formula, space group, system, theory, remark, result
Au5Ta (110), #123, d_slab = 6.2 Å, r2SCAN+SOC, -, work function 4.80 eV
Ga5CoIr6 (001), #71, d_slab = 6.4 Å, DFT (LDA), doubtful: it includes the strain energy of another functional's geometry, surface energy 1.89 J/m²
AuZr2C (001), #63, d_slab = 4.7 Å, DFT-HSE06, -, density of states within about 0.2 eV of the Fermi level 0.489 states/eV per atom
Co2PtPd, P4/mmm, "(110) surface, 7.5 Å film", DFT-PBEsol, -, density of states within about 0.2 eV of the Fermi level 1.463 states/eV per atom; spin polarisation near the Fermi level -71.18 %; largest spin moment on one atom 2.093 μB
IrNb4Ti4, #139, -, SevenNet-l3i5 (machine-learned potential), -, lowest optical phonon at the zone centre (negative if imaginary) 69.17 cm⁻¹
CuI2O6, #4, "Au-for-Cu substitution (Au(Cu)), 1 of 4 replaced", r2SCAN+rVV10, -, calculated widest gap near the Fermi level 1.184 eV; calculated gap between filled and empty levels 0.565 eV
η-Ta2N3, -, -, DFT (LDA), -, density of states within about 0.4 eV of the Fermi level 0.290 states/eV per atom
Ga2Ba5Sb, #69, "neutral Sb vacancy (V(Sb)), 32-atom host supercell, chemical potentials taken from the elemental phases", r2SCAN+SOC, doubtful: it includes the strain energy of another functional's geometry, formation energy 3.68 eV
MgCoF5, C2/c, "Sb substituting for Mg, 1 in 8", r2SCAN+rVV10, not the ground state, calculated widest gap near the Fermi level 0.629 eV; calculated gap between filled and empty levels 0.000 eV
Cu3SbTeS3, #8, -, DFT-PBEsol, -, density of states within about 0.4 eV of the Fermi level 0.429 states/eV per atom; energy of mixing from Cu3SbS4 and Cu3SbTe4 in the I-42m structure 23.58 meV/atom
AlTaMg2B8, #191, "neutral Mg antisite on the Al site (Mg(Al)), 48-atom host supercell, chemical potentials taken from the elemental phases", DFT-r2SCAN, -, formation energy -0.07 eV
InZrSc (10-10), #194, d_slab = 13.0 Å, DFT-r2SCAN, -, calculated band gap 0.00 eV
In4HgAs4Se (11-20), #160, d_slab = 4.3 Å, DFT-r2SCAN, -, ionization potential 5.45 eV
Ga2AlBAs4, Cm, "(010) surface, 9.6 Å film", DFT-r2SCAN, -, surface energy 0.67 J/m²
Pb2SnSTe2, P-3m1, -, DFT-PBEsol, -, volume 29.9 Å³ per atom
Nb2Au, -, "(100) film, about 8 Å thick, with W for the outermost Nb", TM, "doubtful: the average over energy may be far from the value at the Fermi level itself, and can even change the other way", density of states within about 0.2 eV of the Fermi level 0.810 states/eV per atom
ScIn3S6, R3, -, DFT-r2SCAN, -, lattice constant a 6.570 Å; lattice constant c 17.70 Å
Sr2PtNiO6, R-3, "Ba substituting for Sr, 1 in 6", DFT-PBEsol, -, lattice constant a 5.567 Å; lattice constant c 13.17 Å; mean distance from the doped site to its 9 nearest neighbours 2.745 Å; change in volume per atom 1.956 %
Zn4Ba3Si4, #12, -, DFT-r2SCAN, -, lattice constant a 6.487 Å; lattice constant b 25.02 Å; lattice constant c 4.376 Å
LaPdSi, P63/mmc, "Al substituting for Si, 1 in 8", DFT-HSE06, -, substitution energy 0.69 eV
Nb4Ti3Ta2, #69, -, r2SCAN+D3(BJ), -, volume 17.4 Å³ per atom
CsCl-type cobalt monosilicide, -, -, WC, -, density of states within about 0.4 eV of the Fermi level 0.692 states/eV per atom; spin polarisation near the Fermi level -37.15 %; largest spin moment on one atom 0.486 μB
Bi4Y5Te, #87, -, PET-OMat-S (machine-learned potential), -, formation energy -0.99 eV per atom
Ni3InN, Pm-3m, "Sc substituting for In, 1 in 8", PBEsol+DMFT, -, largest lasting moment of a d shell in the paramagnet 0.052 μB; largest instantaneous moment of a d shell 1.019 μB
V4Pd, Fmmm, "(010) surface, 8.5 Å film", PET-OMat-S (machine-learned potential), -, surface energy 2.25 J/m²
Ti4W4C5, R3m, "P substituting for C (site 2 of 3), 1 in 10", DFT-HSE06, -, substitution energy 1.98 eV
RuZrSb, #216, -, DFT-r2SCAN, -, lattice constant a 6.314 Å; density 8.286 g/cm³; mean distance to the nearest neighbour 2.734 Å; shortest distance between two atoms 2.734 Å
Cr3Mo4, #191, "neutral Mo vacancy (V(Mo)) (15-fold site), 28-atom supercell", DFT-r2SCAN, -, density of states within about 0.4 eV of the Fermi level 0.869 states/eV per atom
Al2ZnBa, #166, -, r2SCAN+D3(BJ)-ATM, -, volume 25.8 Å³ per atom
B3 magnesium selenide, -, "Sb-for-Mg substitution (Sb(Mg)), 1 of 27 replaced", PET-OMat-S (machine-learned potential), -, substitution energy 3.61 eV
SnGeHf2Br12, #12, -, MS0, doubtful: it includes the strain energy of another functional's geometry, formation energy -1.20 eV per atom
Sn6AuNi (10-10), #148, d_slab = 3.7 Å, DFT-PBEsol, -, surface energy 0.57 J/m²